Simulation summary

## Si dangling bond with three Si back-bonds in the near-interface region of Si(001) covered by HfSiO<sub>4</sub>, 0.6 Å into the Si from interface 1, the upper (001) face of Si against HfSiO4, total charge +1, reaction: Si-H + H on an anion → bare Si + H2
r2SCAN results
remark: one path at one site in one model; the H2 is bound to the site; the reactants have a lower arrangement; the same calculation in HSE06 missed its lab check
E<sub>a</sub> (forward): 0.53 eV
reaction energy: 0.45 eV

## a regular Si-N bond near the interface of Si4O5N2 on Si(001), 0.9 Å into the Si from interface 1, total charge 0, reaction: Si-N + H2 → Si-H + H-N
r2SCAN+rVV10 results
remark: one path at one site in one model; not checked against measurements
E<sub>a</sub> (forward): 1.44 eV
backward barrier: 2.16 eV
reaction energy: -0.71 eV

## V_O near the a-Hf<sub>0.5</sub>Zr<sub>0.5</sub>O<sub>2</sub>/a-SiO<sub>2</sub> interface, 1.2 Å into the amorphous Hf0.5Zr0.5O2 from interface 1, total charge 0, reaction: the O vacancy + H2 → 2 H on its cations
r2SCAN results
remark: one path at one site in one model; the H2 is bound to the site; the start differs between HSE06 and r2SCAN; not checked against measurements
E<sub>a</sub> (forward): 0.10 eV
reaction energy: -1.80 eV

## regular Si-N bond near the interface of nitrided SiO2 on Si0.75Ge0.25(110) strained to Si, 0.2 Å into the amorphous SiO2 from interface 1, total charge 0, reaction: Si-N + H2 → Si-H + H-N
HSE06 results
remark: one path at one site in one model; may include a change elsewhere in the stack; not checked against measurements
E<sub>a</sub> (forward): 1.06 eV
backward barrier: 1.90 eV
reaction energy: -0.84 eV

## a regular Al-Sn bond near the interface of amorphous Al2O3 on SnO(001), 0.7 Å into the SnO from interface 1, total charge 0, reaction: Al-Sn + NH3 → Al-NH2 + H-Sn
r2SCAN+rVV10 results
remark: one path at one site in one model; may include a change elsewhere in the stack; not checked against measurements
E<sub>a</sub> (forward): 2.82 eV
backward barrier: 1.63 eV
reaction energy: 1.19 eV

## near-interfacial In DB backed by one O and two P in the HfO<sub>2</sub>/InP(001) heterostructure (In-terminated substrate), 0.9 Å into the InP from interface 2, the lower cation-terminated (001) face of InP against HfO2, total charge 0, reaction: In-H → bare In + H in a nearby bond
RPBE results
remark: one path at one site in one model; the bonds that change differ from those named; not checked against measurements
E<sub>a</sub> (forward): 1.55 eV

## a Ga dangling bond (backed by three As) near the interface of HfO2 on GaAs(110), 1.0 Å into the GaAs from interface 1, the upper (110) face of GaAs against HfO2, total charge +1, reaction: Ga-H + H in a bond of the channel → bare Ga + H2
r2SCAN results
remark: one path at one site in one model; the bonds that change differ from those named; not checked against measurements
E<sub>a</sub> (forward): 0.49 eV
backward barrier: 0.70 eV
reaction energy: -0.20 eV

## C₃≡Si• centre near the nitrided SiO<sub>2</sub>/4H-SiC interfaces on the polar faces, 0.7 Å into the 4H-SiC from interface 1, the Si face, (0001), of 4H-SiC against nitrided SiO2, total charge 0, reaction: Si-H + NH3 → Si-NH2 + H2
RPBE results
remark: one path at one site in one model; an end point may not be fully relaxed; not checked against measurements
E<sub>a</sub> (forward): 0.51 eV
backward barrier: 0.17 eV
reaction energy: 0.34 eV

## silicon dangling bond with two O back-bonds and one Si back-bond near the SiO<sub>2</sub>/Si(111) interface, 1.4 Å into the amorphous SiO2 from interface 1, total charge 0, reaction: Si-H + HF → Si-F + H2
r2SCAN+rVV10 results
remark: one path at one site in one model; not checked against measurements
E<sub>a</sub> (forward): 0.98 eV

## nitrogen vacancy near the Al<sub>2</sub>SiO<sub>5</sub>/GaN(0001) interface, 0.8 Å into the GaN from interface 2, the N face, (000-1), of GaN against Al2SiO5, total charge +1, reaction: among the atoms of the N vacancy + H2, a step that breaks Ga-H and Si-H and forms Ga-H and Si-H
HSE06 results
remark: one path at one site in one model; a more direct path may be much lower; not checked against measurements
E<sub>a</sub> (forward): 0.99 eV
backward barrier: 0.99 eV

## nitrogen vacancy near the HfO<sub>2</sub>/GaN(0001) interface, 4.1 Å into the GaN from interface 1, the Ga face, (0001), of GaN against HfO2, total charge +2, reaction: H in the N vacancy → the vacancy + H on a nearby anion
HSE06 results
remark: one path at one site in one model; not checked against measurements
E<sub>a</sub> (forward): 2.35 eV
backward barrier: 1.30 eV
reaction energy: 1.05 eV

## O dangling bond (backed by one Hf) near the interface of amorphous HfO<sub>2</sub> on monolayer WS<sub>2</sub>, 1.4 Å into the amorphous HfO2 from interface 1, total charge 0, reaction: O-H → bare O + H on a nearby anion
HSE06+D3(BJ) results
remark: one path at one site in one model; not checked against measurements
E<sub>a</sub> (forward): 0.77 eV